First-principles data

trigonal MoWN2 (space group P-3m1, No. 164) (-0.5% isotropic strain within the (0001) plane) was studied in MACE-MPA-0 (machine-learned potential), where its ΔE vs. the undeformed cell equals 1.516 meV atom⁻¹ and its mean in-plane stress σ∥ (positive = tensile) equals -4.953 GPa. Within SevenNet-0 (machine-learned potential), orthorhombic CuSr2O3 (space group Immm, No. 71) (-0.75% strain applied along the [010] axis) is found to have a ΔE vs. the undeformed cell of 0.355 meV atom⁻¹ and a tension-positive uniaxial stress of -1.016 GPa. Within PET-OMat-S (machine-learned potential), TiNbSi4 (space group Pmma) (-3% biaxial strain in the (001) plane) is found to have a ΔE vs. the undeformed cell of 28.29 meV atom⁻¹ and a mean in-plane stress σ∥ (positive = tensile) of -10.57 GPa. A sheet of HgGeTe2 (+2.4% biaxial strain in its plane) was studied in r2SCAN+D3(BJ), where its ΔE vs. the undeformed cell equals 2.856 meV atom⁻¹ and its average in-plane stress (tensile positive) equals 0.767 N/m. Within PBE+D3(BJ), monoclinic W3NbS5Se3 (space group Pm, No. 6) ((001) plane strained biaxially by +2.25%, remaining dimensions unchanged) is found to have a ΔE vs. the undeformed cell of 13.91 meV atom⁻¹ and a mean in-plane stress σ∥ (positive = tensile) of 5.300 GPa. An ultrathin sheet of NbTaPdS6 (uniaxial Δa/a0 = +3%, with a the shortest lattice vector) was studied in PET-MAD-S 1.6 (machine-learned potential), where its ΔE vs. the undeformed cell equals 8.542 meV atom⁻¹ and its uniaxial stress (tension positive) equals 2.725 N/m. orthorhombic Nb2HfPb3O9 (space group Cmmm, No. 65) (-1% isotropic strain within the (001) plane) was studied in MACE-MPA-0 (machine-learned potential), where its ΔE vs. the undeformed cell equals 2.725 meV atom⁻¹ and its mean in-plane stress σ∥ (positive = tensile) equals -3.161 GPa. Within GGA-PBE, trigonal Ge5Sn3 (space group P3m1, No. 156) (-3.6% strain applied along the [0001] axis) (remark: doubtful) is found to have a ΔE vs. the undeformed cell of 12.41 meV atom⁻¹.